Task: estimate the DFT (LDA) result for FeZnTe2 (space group P-4m2) (+3.6% biaxial strain in the (001) plane).
Answer: total magnetic moment per atom 0.00 μB per atom

Q: What does DFT-r2SCAN give for monoclinic Cr₄Ir₂O₉F₂ (space group C2/m)?
A: The total magnetic moment per atom is 0.59 μB per atom.

Task: estimate the PBE+U result for orthorhombic VSe (space group Cmcm).
Answer: total magnetic moment per atom 0.00 μB per atom

Q: What does DFT (LDA) give for a sheet of NiO?
A: The total magnetic moment per atom is 0.46 μB per atom.

Task: estimate the DFT (LDA) result for trigonal VHfSSe₃ (space group P3m1) (collinear AFM, moments changing sign from one (101̄0) plane to the next).
Answer: total magnetic moment per atom 0.00 μB per atom

Q: What does LDA (VWN) give for MnCo (space group P4/mmm) (-3% biaxial strain in the (110) plane, other dimensions held)?
A: The total magnetic moment per atom is 0.13 μB per atom.

Task: estimate the PBE+U result for monoclinic NaCaCoF₆ (space group C2/c).
Answer: total magnetic moment per atom 0.44 μB per atom

Q: What does DFT-r2SCAN give for tetragonal Cu₂FeSnS₄ (space group I4̄2m)?
A: The total magnetic moment per atom is 0.50 μB per atom.

Q: What does DFT-PBEsol give for tetragonal Ba₃Ru₂O₇ (space group I4/mmm) (uniaxially strained by -2% along [001]) (remark: doubtful)?
A: The total magnetic moment per atom is 0.28 μB per atom.

Task: estimate the DFT (LDA) result for AlCoPtNi (space group Pmmm) (+2% uniaxial strain along [001]).
Answer: total magnetic moment per atom 0.41 μB per atom

Task: estimate the LDA+U result for monoclinic Li₃SbNi₂O₆ (space group C2/m) (ordered, space group C2/m, 67% unlike pairs).
Answer: total magnetic moment per atom 0.33 μB per atom

Q: What does DFT-r2SCAN give for Ni?
A: The total magnetic moment per atom is 0.76 μB per atom.
Experimentally, it has a saturation moment per atom of 0.6 μB (bulk).

Task: estimate the DFT-r2SCAN result for tetragonal CrFeNi₂ (space group P4mm).
Answer: total magnetic moment per atom 0.87 μB per atom

Task: estimate the DFT-r2SCAN result for monoclinic Na₂Ti₇Cr₂O₁₉ (space group C2/m).
Answer: total magnetic moment per atom 0.13 μB per atom

Task: estimate the DFT-r2SCAN result for Co4ZnPb (space group P-6m2).
Answer: total magnetic moment per atom 1.08 μB per atom

Task: estimate the DFT (LDA) result for FePdCo2 (space group I4/mmm) (-1.2% biaxial strain in the (001) plane).
Answer: total magnetic moment per atom 1.58 μB per atom